First-principles data

Q: What does DFT-r2SCAN give for Co7Ir (I4/mmm, tetragonal)?
A: The density of states within about 0.2 eV of the Fermi energy is 0.856 states/eV per atom, the near-EF spin polarization is -73.38 % and the highest spin magnetic moment among all atomic sites is 2.041 μB.

Task: estimate the SCAN result for Na2H4InO4F (P4/nmm, tetragonal).
Answer: average electron effective mass 0.54 m₀

Q: What does DFT-HSE06 give for BAlAs2 (P3m1, trigonal)?
A: The mass per unit volume is 4.316 g cm⁻³, the average nearest-neighbor distance is 2.209 Å, the a is 3.663 Å, the c-axis length is 18.64 Å and the average of the 4 shortest interatomic distances from the B site is 2.185 Å.

Task: estimate the OFR2 result for Ta3Sc2S6 (R32, rhombohedral).
Answer: density of states within about 0.4 eV of the Fermi energy 0.602 states/eV per atom

Q: What does PET-OMat-S (machine-learned potential) give for CsRbHg2SbP (P-3m1, trigonal)?
A: The bulk modulus is 22 GPa.

Q: What does HSE06@PBE give for Ga4TeSe2S (P3m1, trigonal)?
A: The calculated min. direct gap is 1.041 eV.

Q: What does DFT (LDA) give for SeO2Cl2 (Fdd2, orthorhombic) (remark: doubtful: it includes the strain energy of another functional's geometry)?
A: The ΔHf is -0.45 eV/atom.

Task: estimate the DFT-r2SCAN result for Ta2Nb2MoP5 (P-6m2, hexagonal) (P-6m2 ordering, 20% unlike pairs).
Answer: ΔHf -0.97 eV/atom

Q: What does optPBE-vdW give for Y4GeBiSe2 (Imma, orthorhombic)?
A: The density of states within about 0.4 eV of the Fermi energy is 0.293 states/eV per atom.

Task: estimate the DFT-PBEsol result for MgHfPb2O6 (F-43m, cubic).
Answer: median energy of optical excitations 5.749 eV

Q: What does DFT-PBEsol give for La2Ir4GaGe3 (P-4m2, tetragonal)?
A: The bulk modulus is 163 GPa.

Q: What does MACE-MPA-0 (machine-learned potential) give for VCu3 (Pmmn, orthorhombic)?
A: The bulk modulus is 129 GPa.